DFT results

P-3m1 PtTe2(0001) on P63/mmc WSe2(0001) / r2SCAN+rVV10 / shortest interatomic distance across the interface 3.63 Å / potential step due to the interface dipole 0.0165 eV